Computed values

Calculations on SrPd5 in P6/mmm with r²SCAN yield a shear modulus of 50 GPa and a Young's modulus of 131 GPa.
Calculations on alpha-Cu(IO3)2 with r2SCAN+U+rVV10 yield a shear modulus of 23 GPa and a Young's modulus of 58 GPa.
With r²SCAN, we obtain for BaZnF4 in Cmc21 a shear modulus of 27 GPa and a Young's modulus of 72 GPa.
Calculations on Cs4Ni3F10 in Cmce with r2SCAN+U yield a shear modulus of 18 GPa and a Young's modulus of 46 GPa.
Calculations on Ca3ScAl8 in R3m with r²SCAN yield a shear modulus of 51 GPa and a Young's modulus of 123 GPa.
With r²SCAN, we obtain for SrCaYRuO6 in P21 a shear modulus of 73 GPa and a Young's modulus of 188 GPa.
Calculations on Zr3SnO8 in P-43m with r²SCAN yield a shear modulus of 45 GPa and a Young's modulus of 126 GPa.
Calculations on Zr3TaSe8 in R-3m with r2SCAN+rVV10 yield a shear modulus of 20 GPa and a Young's modulus of 50 GPa.
With PBEsol, we obtain for Sc3AlO6 in R-3 a shear modulus of 90 GPa and a Young's modulus of 234 GPa.
With r²SCAN, we obtain for LaPt2Si2 in P4/nmm a shear modulus of 57 GPa and a Young's modulus of 151 GPa.
With r²SCAN, we obtain for Cu2ZnSiSe3S in P1 a shear modulus of 33 GPa and a Young's modulus of 87 GPa.
With r2SCAN+U, we obtain for TiV3O9 in Cc a shear modulus of 29 GPa and a Young's modulus of 71 GPa.
With r²SCAN, we obtain for FeGa2Al6 in P-62m a shear modulus of 48 GPa and a Young's modulus of 123 GPa.
Calculations on Ge3Te2Se in P-3m1 with r2SCAN+rVV10 yield a shear modulus of 49 GPa and a Young's modulus of 114 GPa.